We ran r²SCAN on cubic perovskite CaO$_{3}$Ti and found that its electron band mass is 0.66 m₀.

We ran r²SCAN on NaSbS2 (space group R-3m) and found that its electron band mass is 0.29 m₀.

We ran r2SCAN+rVV10 on Al$_{3}$BC$_{3}$ (space group P6$_{3}$/mmc) and found that its electron band mass is 0.69 m₀.

We ran r²SCAN on K2Pb2O3 (space group R32) and found that its electron band mass is 0.57 m₀.

When Ca$_{3}$O$_{4}$Pb (space group Pm$\bar{3}$m) is calculated with r²SCAN, the electron band mass is 0.78 m₀.

When CdSiAs2 (space group P-42c) is calculated with r²SCAN, the electron band mass is 0.25 m₀.

We ran r2SCAN+rVV10 on BrCrS (space group P4$_{2}$/mmc) and found that its electron band mass is 0.26 m₀.

We ran r2SCAN+D4 on BiBrI$_{2}$ (space group C2/m) and found that its electron band mass is 0.40 m₀.

We ran r2SCAN+rVV10 on rock-salt BaSe (space group Fm-3m) and found that its electron band mass is 0.42 m₀.

We ran r²SCAN on InS$_{2}$Tl-III and found that its electron band mass is 0.32 m₀.

We ran r2SCAN+rVV10 on As$_{2}$Ba$_{2}$Cd$_{2}$Sb (space group C2/m) and found that its electron band mass is 0.26 m₀.

When As$_{5}$CuGa$_{2}$Si$_{2}$ (space group P1) is calculated with r²SCAN, the electron band mass is 0.18 m₀.